Simulation summary

Compound; Space group; System; Method; Result
lanthanum rhodium iridium oxide (LaRhIrO₆); P3̄1c, No. 163; at 300 K; r²SCAN; "lattice thermal conductivity within one 100 nm grain (a) 4.2 W/(m K); lattice thermal conductivity within one 100 nm grain (b) 4.2 W/(m K); lattice thermal conductivity within one 100 nm grain (c) 3.2 W/(m K)"
CuGaTeS; Cc; -; r²SCAN; "highest phonon frequency 346 cm-1; highest longitudinal phonon frequency at gamma 346 cm-1; mean phonon frequency 169 cm-1; Debye temperature of the mean phonon frequency 325 K; widest phonon gap 51 cm-1; zero point energy 31.5 meV/atom"